Simulation summary

At the PBE level, NaGaSiGeO6 (C2, monoclinic) (remark: doubtful: it includes the strain energy of another functional's geometry) shows an energy of mixing from NaGaSi2O6 and NaGaGe2O6 in the C2/c structure of 6.388 meV/atom.